{"compound": "PdCu2Au2", "space_group": "No. 12", "method": "DFT-r2SCAN", "average distance d_avg from Cu to the 12 nearest atoms [Å]": 2.747, "average distance d_avg from Au to the 12 nearest atoms [Å]": 2.762}
{"compound": "CuPt7Au", "space_group": "No. 44", "method": "DFT-r2SCAN", "average distance d_avg from Cu to the 12 nearest atoms [Å]": 2.744}
{"compound": "Mg15Rh3CuHg2", "space_group": "No. 12", "method": "DFT-PBEsol", "average distance d_avg from Cu to the 12 nearest atoms [Å]": 3.002, "average distance d_avg from Hg to the 12 nearest atoms [Å]": 3.070}
{"compound": "Ni6Ag2Co3CuSn4", "space_group": "No. 8", "method": "DFT-PBEsol", "average distance d_avg from Cu to the 12 nearest atoms [Å]": 2.661, "average distance d_avg from Co to the 12 nearest atoms [Å]": 2.662}
{"compound": "Fe4Pt3Cu2", "space_group": "C2/m", "method": "DFT-PBEsol", "average distance d_avg from Cu to the 12 nearest atoms [Å]": 2.623}
{"compound": "PtCo2Cu2Al5", "space_group": "No. 12", "method": "DFT-r2SCAN", "average distance d_avg from Cu to the 12 nearest atoms [Å]": 2.596}
{"compound": "CuRhCo12Pd2", "space_group": "No. 44", "method": "DFT-PBEsol", "average distance d_avg from Cu to the 12 nearest atoms [Å]": 2.520}
{"compound": "Mn2CoCuZn4", "space_group": "No. 47", "method": "DFT-PBEsol", "average distance d_avg from Cu to the 12 nearest atoms [Å]": 2.591}
{"compound": "RuCu3Ni5", "space_group": "Imm2", "method": "DFT-r2SCAN", "average distance d_avg from Cu to the 12 nearest atoms [Å]": 2.520}
{"compound": "RhPt2Cu2Ni3", "space_group": "No. 12", "method": "DFT-r2SCAN", "average distance d_avg from Cu to the 12 nearest atoms [Å]": 2.600, "average distance d_avg from Ni to the 12 nearest atoms [Å]": 2.600}
{"compound": "Ti8CdCu3", "space_group": "No. 12", "method": "DFT-r2SCAN", "average distance d_avg from Cu to the 12 nearest atoms [Å]": 2.820, "average distance d_avg from Cd to the 12 nearest atoms [Å]": 2.858}